ZrNiRuAl in No. 216 | r2SCAN meta-GGA | interband ε2 (3 eV) 20 | interband ε2 (5 eV) 12
Ba6Cu2N in No. 14 | r2SCAN meta-GGA | mean Bader basin volume (Ba) 40.1 Å³ | mean Bader basin volume (Cu) 47.1 Å³ | mean Bader basin volume (N) 19.9 Å³
EuNiSi2 in No. 63 | r2SCAN+U | Curie Weiss temperature -58 K
C24H38Cu4I6N4O4 in No. 2 | r2SCAN+rVV10 | electrons per atom (filled shells, N 2p) 2.8 | band centre from the valence band top (filled shells, N 2p) -6.96 eV | electrons per atom (filled shells, H 1s) 0.6 | band centre from the valence band top (filled shells, H 1s) -6.90 eV | electrons per atom (filled shells, Cu 3d) 9.8 | band centre from the valence band top (filled shells, Cu 3d) -1.42 eV
Li5SbO5 in C2/m | r2SCAN meta-GGA | electron density of states mass 0.56 m_e | effective density of conduction states at 300 K 1.1e+19 per cm³ | distance to the next conduction band 2.07 eV | hole mass 1.9 m_e | hole density of states mass 3.8 m_e | effective density of valence states at 300 K 1.8e+20 per cm³
RbHg2GaF8 in No. 2 | r2SCAN meta-GGA | mean electron mass 0.60 m_e
SrZn2AlSi in No. 44 | r2SCAN meta-GGA | elastic constant (C11) 132 GPa | elastic constant (C12) 36.7 GPa | elastic constant (C13) 38.2 GPa | elastic constant (C22) 119 GPa | elastic constant (C23) 31.4 GPa | elastic constant (C33) 142 GPa
AuZrTe2 in Amm2 | r2SCAN+rVV10 | field gradient Vzz (Zr) -2.26 ×10²¹ V/m² | field gradient's asymmetry (Zr) 0.95 | quadrupole coupling size (Zr) 9.63 MHz | highest NQR line (Zr) 2.57 MHz